* HfS2 (P-3m1) with N on 2.08% of the S sites (6.2×10²⁰ cm⁻³), bulk layered crystal, periodic array of neutral dopants, at the undoped r2SCAN+rVV10 lattice, site symmetry 3m: r²SCAN+rVV10 (remark: not checked against measurements) average first-shell distance around nitrogen 2.039 Å, displacement of the N atom from its ideal lattice site 0.67 Å, mean NN distance d_NN of the replaced atom (undoped host) 2.539 Å